Formula	Space group	System	Method	Remark	Binding energy for single-H insertion [eV]	Relaxation volume of one H interstitial [Å^3]	net cell magnetic moment change ΔM for one added H atom [μB]
Pd5Ga3	Pbam	interstitial H	DFT-r2SCAN	-	-0.75	3.8	0.00
ThNiAl	P-62m	hydrogen in an interstitial position	DFT-r2SCAN	-	0.08	6.4	0.00
LaPt$_{2}$Al$_{2}$	I4/mmm	hydrogen in an interstitial position	DFT-r2SCAN	-	-0.03	4.7	0.00
TmCuGa$_{3}$	I4mm	hydrogen in an interstitial position	DFT-r2SCAN	4f moments left out	-0.66	3.6	0.00